Computed values

SiO₂ glass with six Si atoms per OH group (represented by Si₃₆O₇₅H₆), reaction Si-O + H2O → Si-OH + H-O of one molecule with one Si-O bond, at one 1.62 Å bond picked as typical, with the attacked Si bonded to 4 O, and the leaving O to 2 Si at an angle of 131° to the bond by PBE0-D3(BJ) on r2SCAN+rVV10 geometries (remark: barely checked against measurements; the glass is a bond-switching model; probably about 0.2 eV too low, to judge by coupled cluster on molecules) => TS energy (relative to the isolated molecule and bare glass) 1.27 eV, reaction barrier measured from the molecule's most stable state beside the bond 1.45 eV
gas-phase dissociation ZrMeF3 → ZrF3 + CH3 by PBE0-D3(BJ)//ωB97X-D3(BJ) (remark: not checked against measurements) => BDE(0 K) 3.09 eV
the gas-phase reaction SbH3 → SbH + H2 by ωB97M-V//PBE0-D3(BJ) (remark: not checked against measurements) => 298 K reaction enthalpy 103.3 kJ mol⁻¹, free energy change ΔG for the reaction at 298 K, 1 bar 71 kJ mol⁻¹, free energy change ΔG for the reaction at 500 K, 1 bar 48 kJ mol⁻¹, free energy change ΔG for the reaction at 700 K, 1 bar 24 kJ mol⁻¹
Si (No. 227), ordered substitutional alloy with Se occupying 1/16 of the Si sites, neutral Si15Se cell of symmetry F-43m by DFT-PBEsol => average lattice parameter a referred to the host unit cell 5.456 Å
decomposition of adsorbed Ta(NH₃)Cl to adsorbed Ta(NH₃) and adsorbed Cl on the nitrogen-terminated (101̄1) face of ε-TaN by RPBE//rev-vdW-DF2 => transition-state energy relative to the adsorbed reactant 0.78 eV
Cu2O (Pn-3m), Cl on O's site next to interstitial H, in its lowest form at each charge by DFT-HSE06 (remark: not checked against measurements) => change in defect formation energy at -1.5% volumetric strain under hydrostatic deformation, charge state 0 109 meV, change in defect formation energy at +1.5% volumetric strain under hydrostatic deformation, charge state 0 -122 meV, change in defect formation energy at -2% biaxial strain in the (001) plane, most favorable orientation, charge state 0 36 meV, change in defect formation energy at +2% biaxial strain in the (001) plane, most favorable orientation, charge state 0 -58 meV, strain-induced shift in formation energy for the lowest-energy defect orientation, uniaxial stress along [110], -1% strain, q = 0 -32 meV, strain-induced shift in formation energy for the lowest-energy defect orientation, uniaxial stress along [110], +1% strain, q = 0 -49 meV
the reaction CHCHCH* → C2H2* + CH* on Mo(110) by RPBE//rev-vdW-DF2 => transition-state energy relative to the adsorbed reactant 0.16 eV
SiHCl₃ on Ir(111) by optB88-vdW//rev-vdW-DF2 (remark: the same calculation in rev-vdW-DF2 missed its lab check on binding energies; some starts fell apart, so it may be short-lived) => free energy of adsorption with harmonic vibrational contributions at 200 °C and 10 Pa 0.61 eV, free energy of adsorption with harmonic vibrational contributions at 300 °C and 10 Pa 0.84 eV, free energy of adsorption with harmonic vibrational contributions at 400 °C and 10 Pa 1.07 eV